Computed values

Q: What does HSE06 hybrid DFT give for the (010) surface of FrSeO2F [P21/m] (16.5 Å film)?
A: The E_vac − E_VBM is 7.35 eV.

Task: estimate the r2SCAN meta-GGA result for the (101) face of AcOBr [P4/nmm] (11.1 Å film).
Answer: E_vac − E_VBM 4.40 eV

Task: estimate the HSE06 hybrid DFT result for the (101̄1) face of Zr₂N₂Se [P6₃/mmc] (12.2 Å film).
Answer: E_vac − E_VBM 6.06 eV

Task: estimate the r2SCAN meta-GGA result for the (010) face of In₃Al₂P₄As [Imm2] (4.1 Å film).
Answer: E_vac − E_VBM 5.44 eV

Task: estimate the HISS result for the (100) face of CrSnO₄ [I4̄m2] (3.8 Å film) (remark: doubtful: this k-mesh is coarse for a metal).
Answer: E_vac − E_VBM 8.71 eV

Task: estimate the rVV10 result for a two-dimensional crystal of AuHS [Aem2] (2 layers).
Answer: E_vac − E_VBM 4.81 eV

Q: What does HISS give for the (010) face of Cd₃Zn₂SeTe₄ [Imm2] (6.6 Å film)?
A: The E_vac − E_VBM is 5.85 eV.

Q: What does HISS give for the (001) face of SrMgGe [Pnma] (12.7 Å film)?
A: The E_vac − E_VBM is 2.39 eV.

Task: estimate the HSE06 hybrid DFT result for P substituting for Si in a sheet of SiC (2.78% P).
Answer: E_vac − E_VBM 3.35 eV

Task: estimate the HSE06 hybrid DFT result for the (100) face of MgHg₄STe₄ [I4̄m2] (6.8 Å film).
Answer: E_vac − E_VBM 5.49 eV

Task: estimate the r2SCAN+SOC result for the (112̄0) face of YbZn₂As₂ [P3̄m1] (8.3 Å film).
Answer: E_vac − E_VBM 3.36 eV

Q: What does SG4 give for the (010) face of CaLa₂ZrO₆ [P2₁/c] (9.0 Å film)?
A: The E_vac − E_VBM is 5.13 eV.

Task: estimate the r2SCAN meta-GGA result for the (110) face of ScCuSSe [C2/m] (10.7 Å film).
Answer: E_vac − E_VBM 5.48 eV

Task: estimate the DFT (PBEsol) result for the (112̄0) face of GaAl₃As₃Sb [P3m1] (4.1 Å film).
Answer: E_vac − E_VBM 5.56 eV

Q: What does DFT (PBEsol) give for the (010) face of TlGaO₂ [Ima2] (12.0 Å film)?
A: The E_vac − E_VBM is 4.95 eV.

Task: estimate the HSE06 hybrid DFT result for the (100) face of MgHg₂Zn₂Te₅ [Imm2] (6.7 Å film).
Answer: E_vac − E_VBM 5.32 eV

Q: What does DFT-LDA give for the (010) surface of KCN [Cc] (8.7 Å film)?
A: The E_vac − E_VBM is 6.24 eV.

Q: What does DFT (PBEsol) give for the (001) face of LaAuS₂ [Pmma] (17.3 Å film)?
A: The E_vac − E_VBM is 4.30 eV.

Q: What does PBEsol+D3(BJ) give for the (100) face of Cd₃S₂Te [Imm2] (8.5 Å film)?
A: The E_vac − E_VBM is 5.76 eV.

Q: What does r2SCAN meta-GGA give for the (010) face of In₅N₂P₃ [Cm] (7.8 Å film)?
A: The E_vac − E_VBM is 5.42 eV.

Q: What does TASK give for the (100) face of CaHOF [Pmn2₁] (10.6 Å film)?
A: The E_vac − E_VBM is 5.99 eV.

Q: What does DFT-LDA give for the (010) face of Mg₅CdS₆ [C2/m] (16.6 Å film)?
A: The E_vac − E_VBM is 5.13 eV.

Q: What does HSE06 hybrid DFT give for the (100) face of In₂PAs [Pmn2₁] (6.3 Å film)?
A: The E_vac − E_VBM is 5.46 eV.

Q: What does r2SCAN+D3(BJ) give for a two-dimensional crystal of Pt₃Se₄Te₂ [Cm] (1 layer) (remark: doubtful)?
A: The E_vac − E_VBM is 5.14 eV.